Calculated properties

formula  symmetry  system  theory  remark  result
NO adsorbed on Ni-terminated δ-Ni2Si(100) (axes b < a < c)  -  -  optB88-vdW//rev-vdW-DF2  the same calculation in rev-vdW-DF2 missed its lab check on binding energies  ΔG_ads (harmonic approximation, 200 °C, 10 Pa) -0.92 eV; ΔG_ads (harmonic approximation, 300 °C, 10 Pa) -0.69 eV; ΔG_ads (harmonic approximation, 400 °C, 10 Pa) -0.46 eV
wurtzite GaN  P63mc, no. 186  Mo interstitial, total magnetization (μB): 2 for q = +4, 3 for q = +3, metastable minimum for q = +4  HISS  an unsure charge correction; the carrier changes its orbital on the way; such barriers missed their lab check, and real ones can be far lower  classical electron-capture energy barrier from the crossing of the configuration-coordinate curves, initial charge +4 1.72 eV; nonradiative electron capture barrier in the Marcus approximation, charge state +4 before capture 1.91 eV; non-radiative hole-capture barrier by Marcus theory, starting from charge state +3 0.04 eV
symmetrical tilt grain boundary (11-27)[1-100] in hcp rhenium  -  -  DFT-r2SCAN  not checked against measurements; may depend on the cell's size  work of separation of the interface 5.43 J/m2
CO2(a) → CO(a) + O(a) on the Mo(110) surface with a preadsorbed carbon density of 5.3 atoms/nm²  -  surface cell area 1.12 nm²  harmonic transition-state theory on RPBE//rev-vdW-DF2  the surface itself rearranges; the layer rearranges into a lower form than its reference; the layer has a lower arrangement that the search missed  common logarithm of the rate constant of the back reaction in s⁻¹ per site, at 300 °C and unit coverages -2.1
freestanding (010)-oriented Hf0.5Zr0.5O2 thin film 6 cation layers thick, cut from the ferroelectric orthorhombic Pca2_1 phase  -  bare slab strained biaxially to -1.5%, with c as the polar axis and Hf planes alternating with Zr planes  r²SCAN+rVV10  not checked against measurements  d_1,2 (cation layers numbered from the surface, mean of both surfaces) 2.309 angstrom; d_2,3 (cation layers numbered from the surface, mean of both surfaces) 2.726 angstrom; d_3,4 (cation layers numbered from the surface, mean of both surfaces) 2.361 angstrom
Ge–H bond oxidation in GeH(GeH3)2-H (Ge cluster model) by aqueous HO2⁻  -  1 further explicit water, etchant at 1 mol/L, one-step oxidation  ωB97M-V/C-PCM//B3LYP-D4  this method missed its lab check; probably too high, as this functional overestimates saddles with a long O-O bond; with so few waters the separated reactants lie too high, so the etchant seems too reactive  transition-state free energy relative to infinitely separated reactants at 25 °C (Ge–O and H–O bonds form as Ge–H and O–O bonds break) 130.6 kJ/mol
Al2O3  R-3c  corundum-type structure, in shear on (0001) along [1-100], other stresses relaxed  DFT-PBEsol  not checked against measurements  γ_eng at τ_peak 18.8 %
single cobalt adatom on suspended monolayer InSe without defects  -  -  r²SCAN+rVV10  not checked against measurements; a trap on the path costs more to leave  ΔE‡ for passage through the sheet, relative to the landing site 0.60 eV
N + Ag system (two neutral atoms in free space)  -  lowest state identified, spin-unrestricted SCF  scalar-relativistic r²SCAN  -  expectation value of the S² operator with the atoms 1.6 Å apart 2.02; expectation value of the S² operator with the atoms 1.8 Å apart 2.05; expectation value of the S² operator with the atoms 2 Å apart 2.10
zinc-blende InAs  -  Al incorporated on the In sublattice, neutral charge state  DFT-r2SCAN  -  shortest Al–As distance around Al (×4) 2.49 angstrom
TiCpCl3 adsorbed on Si-terminated C49-TiSi2(021) (axes a < c < b)  -  -  rev-vdW-DF2  -  adsorption-induced change in zero-point energy -0.01 eV; q_ads (Bader) -0.72 e; work function shift on adsorption at 1 adsorbate per 1.36 nm² -0.82 eV; highest adsorbate normal-mode frequency (harmonic approximation) 3156 cm^-1
a Si dangling bond (backed by two Si and one Ge) near the interface of HfO2/SiO2 on Si0.75Ge0.25(001) strained to Si  -  0.4 Å into the Si0.75Ge0.25 from interface 1, the upper (001) face of Si0.75Ge0.25 against SiO2, total charge 0, reaction: among the atoms of Si• + HF, a step that breaks Ge-Si, Hf-F and O-H and forms Si-F and Si-H  r²SCAN+rVV10 + transition-state theory with a kT/h prefactor  one path at one site in one model; a more direct path may be much lower; not checked against measurements  log₁₀ of the forward reaction rate (s⁻¹) including zero-point energy at 125 °C -21.1; log₁₀ of the forward reaction rate (s⁻¹) including zero-point energy at 400 °C -7.0; common logarithm of the zero-point-corrected back-reaction rate in s⁻¹ at 125 °C -12.1; common logarithm of the zero-point-corrected back-reaction rate in s⁻¹ at 400 °C -1.7
gas-phase dissociative electron attachment e⁻ + SnH(OMe)2 → SnH(OMe)⁻ + OCH3  -  -  CCSD(T)//ωB97X-D3(BJ)  not checked against measurements  thermochemical threshold at 0 K 0.90 eV
amorphous 1:1:2 indium-gallium-zinc oxide  -  In atom (bonded to 6 O; to 5 O without the defect; 2.53 Å from the defect) at interstitial H (charge -1; as a hydroxyl; nearest metals Zn at 2.3 Å, Zn at 2.4 Å, In at 2.5 Å, Ga at 2.6 Å and Ga at 2.8 Å)  DFT-r2SCAN  such values missed their lab check, which had only other elements; a learned potential made the glass; it may ionize in a larger cell; metals trap two of the electrons, and in HSE06 such forms are almost never as stable as charge +1  ¹¹⁵In nuclear quadrupole coupling constant (C_Q) -221 MHz; η_Q 0.53
zinc-blende GaSb  F-43m  interstitial Cu  r²SCAN+rVV10 with HSE06 band edges  a lower state may be missing; the guest may have taken a host atom's site  lower limit of the stable charge states -1 e
interstitial oxygen near the interface between Si4O5N2 and Si(001)  -  0.5 Å into the Si from interface 2, bonded to 2 Si at charge 0  DFT-HSE06  one site in one model  net spin polarization N↑ − N↓ in charge state 0 0.00 Bohr magnetons; nearest-neighbor distance of the O atom, to Si, charge state 0 1.591 angstrom; IAO partial charge on O (charge state 0) -0.90 e
CH2NH adspecies on the Si termination of TaSi2(10-12)  -  -  r²SCAN+rVV10//rev-vdW-DF2  the same calculation in rev-vdW-DF2 missed its lab check on binding energies; the surface itself rearranges  ΔG_ads (harmonic approximation, 200 °C, 10 Pa) -0.86 eV; ΔG_ads (harmonic approximation, 300 °C, 10 Pa) -0.58 eV; ΔG_ads (harmonic approximation, 400 °C, 10 Pa) -0.31 eV
amorphous 1:3:2 indium-gallium-zinc oxide  -  O atom (bonded to 1 In and 3 Zn; 3.08 Å from the defect) at an O vacancy holding two H (charge +2; as one H on metal and a hydroxyl; the missing O was bonded to 2 Ga and 1 Zn; nearest metals Ga at 1.7 Å, Zn at 1.9 Å, Ga at 2.5 Å, Ga at 3.1 Å and In at 3.5 Å)  DFT-r2SCAN  not checked against measurements; a learned potential made the glass; without the cell's charged background, about 0.2 eV higher per unit of positive charge; with the core hole its sign may differ  O 1s BE shift (initial state only) vs. mean O BE of the defect-free film -0.04 eV; O 1s binding energy shift without final-state effects, relative to the same atom in the absence of the defect -0.08 eV
amorphous 2:3:1 indium-gallium-zinc oxide  -  In atom (bonded to 6 O; 3.03 Å from the defect) at interstitial H (charge -1; as H on metal; nearest metals In at 1.8 Å, In at 2.1 Å, Ga at 2.9 Å, In at 3.0 Å and Ga at 3.4 Å)  DFT-r2SCAN  such values missed their lab check, which had only other elements; a learned potential made the glass; usually not the lowest form at this charge  ¹¹⁵In nuclear quadrupole coupling constant (C_Q) -149 MHz; η_Q 0.61
α-Si3N4  -  Br incorporated on the N sublattice, Wyckoff position 6c, coordinated by 3 Si at an average distance of 1.73 Å  DFT-HSE06  a charge may not be stable  emission bandwidth at 300 K for hole capture by a center of charge -1 0.69 eV
hydroxylated m-HfO2(-111) slab with 2.3 singly coordinated and 2.3 bridge-bonded OH groups per nm² of surface  -  Hf atom (in C7H11HfN; bonded to N and 5 C, and to 4 O of the surface) of the adsorbed product of the step O-H* + O-Hf(C5H5)(NMe2)2* → (O)2Hf(C5H5)(NMe2)* + HNMe2 (earlier: HfCp(NMe2)3 binds at O-H and loses NMe2 as HNMe2), adsorption density 0.76 nm⁻²  r²SCAN on r²SCAN+rVV10 geometries  the product may have lower forms  Bader charge on Hf in the ground state 2.42 e; Q_Bader of Hf (final state, incl. core-hole charge) 2.44 e; core-hole-induced increase in the adsorbate's Bader electron count (overestimates CT) 0.48
gas-phase dissociative electron attachment e⁻ + MoCl3(NCMe) → MoCl2(NCMe) + Cl⁻  -  NCMe: acetonitrile  r²SCAN-D4//ωB97X-D3(BJ)  not checked against measurements  thermochemical threshold at 0 K -0.59 eV
vacancy-compensated Be-doped zinc-blende AlN (6.25% of cation sites substituted, 2.08% of N sites vacant)  -  fully relaxed Al45Be3N47 supercell, one special quasi-random structure  DFT-r2SCAN  not checked against measurements  cell parameter a 4.359 angstrom
the product complex of the gas-phase ligand exchange Ni(tmeda)Cl2 + AlH3 → NiH(tmeda)Cl + AlH2Cl  -  triplet; tmeda: tetramethylethylenediamine  ωB97X-D3(BJ)  -  Al–Cl distance (bond formed in the reaction) 2.13 angstrom; Mayer bond order of the Al–Cl bond formed in the reaction 1.04
gas-phase dissociative electron attachment e⁻ + AlMe2(iBu) → AlMe(iBu)⁻ + CH3  -  -  r²SCAN-D4//ωB97X-D3(BJ)  not checked against measurements  thermochemical threshold at 0 K 2.42 eV
CH2CC* → CHCC* + H* on Al/Ir-terminated IrAl(110)  -  -  rev-vdW-DF2  not checked against measurements  ΔE of reaction with adsorbates at infinite separation 0.58 eV
chlorine adatom on the (111) face of NiSi with both nickel and silicon in the terminating layer  -  -  RPBE//rev-vdW-DF2  the same calculation in rev-vdW-DF2 missed its lab check on binding energies  ΔG_ads (harmonic approximation, 200 °C, 10 Pa) -2.46 eV; ΔG_ads (harmonic approximation, 300 °C, 10 Pa) -2.26 eV; ΔG_ads (harmonic approximation, 400 °C, 10 Pa) -2.06 eV
beta-SiC  -  carbon–silicon divacancy, 3C polytype, charge 0, spin 1, about C3v symmetry, nucleus: Si with 4 C at 1.83 to 1.91 Å, 1.83 Å from the atom with the most spin, mean of 6 alike  PBEsol on HSE06 geometries  the isotropic part lacks core polarization  A_iso(²⁹Si) 7.27 MHz; ²⁹Si dipolar hyperfine coupling T (A∥ = a_iso + 2T) -0.48 MHz
bilayer of α-In2Se3-type In2S3 (fourfold side down) sliding from AbBcA BaAcB to AbBcA CbBaC stacking  -  stacking written from the bottom layer up, anion sites capitalized  r²SCAN+rVV10  a layer's own planes slip at some shifts, so it may keep its form only by symmetry  cell parameter a (kept at the isolated-layer value) 3.868 angstrom
K single atom + V_Se(top) in free-standing 1T-PtSe2 monolayer  -  transition state for permeation through the layer  r²SCAN+rVV10  -  energy cost of deforming the sheet 4.48 eV
Si-site C at the commensurate B20 CoSi(001)/TiN(111) heterointerface, N-terminated on the TiN side  -  Γ = 1/1.15 atoms/nm², 6:15 interface supercell, twisted by 0°, TiN lattice strained 1.5% and -2.4%  RPBE  the same calculation in r2SCAN missed its lab check; an idealized interface, with no sites tried inside the TiN; the host has moments that may be an artifact; the interface was relaxed in a higher electronic state  change in ideal work of separation per segregant atom, Rice-Wang thermodynamic model, segregant on the CoSi fracture surface (negative if embrittling) 0.43 eV
InGaZnO4 with an amorphous structure  -  hydroxyl's O at interstitial H (charge +1)  DFT-r2SCAN  such values missed their lab check; a learned potential made the glass; some sites aren't minima in HSE06; some sites include a lasting rearrangement of the glass  mean absolute ¹⁷O NQCC (C_Q) of 61 oxygen sites 5.54 MHz; 61-site minimum of the magnitude of C_Q = eQV_zz/h for O-17 3.66 MHz; upper end of the range of ¹⁷O C_Q magnitudes across 61 sites 7.81 MHz; spread (1 s.d.) in the absolute value of the nuclear quadrupole coupling constant C_Q of ¹⁷O among 61 sites 0.94 MHz; mean abs(C_Q) of ¹⁷O bonded to 1 Ga and 1 Zn (4 sites) 6.01 MHz; mean abs(C_Q) of ¹⁷O bonded to 1 Ga and 2 Zn (7 sites) 5.46 MHz